formula & symmetry & system & functional & remark & net spin moment of the cell [μB] & largest spin moment on one atom [μB] \\
\hline
MnHg2S3 & I-4m2, tetragonal & substitutional thallium on the mercury site (Tl_Hg), 1 in 8 & AM05 & doubtful & 0.104 & 4.186 \\
BeCo & Pm-3m & neutral Co-on-Be antisite, 32-atom cell & GGA-PBE & - & 8.003 & 1.777 \\
ScAlN2 & P4/mmm, tetragonal & neutral scandium monovacancy (V_Sc), 32-atom cell & r²SCAN & doubtful: the moment doesn't fit the electron count, so bands are partly filled on this k-mesh & 0.758 & 0.271 \\
ZnO & P42/mnm, tetragonal & substitutional nitrogen on the oxygen site (N_O), 1 in 16 & RPBE & - & 0.989 & 0.379 \\
β-Si3N4 & P63/m & O substituting for N (site 2 of 2), 1 in 16 & GGA-PBE & doubtful & 0.111 & 0.006 \\
In2AlAs2Sb & P3m1 & Si substituting for Sb, under -1.6% of biaxial strain in the (0001) plane (on the ordered crystal's own axes), 1 in 4 & HSE06 & doubtful & 0.000 & 0.000 \\
rhombohedral B4C & - & substitutional gallium on the carbon site (Ga_C) (2-fold site), 1 in 12 & mBJ & doubtful & 0.481 & 0.082 \\
Y3Sc4InN8 & Pm, monoclinic & neutral yttrium monovacancy (V_Y) (site 3 of 3), 32-atom cell & r²SCAN & doubtful: the moment doesn't fit the electron count, so bands are partly filled on this k-mesh & 2.731 & 0.372 \\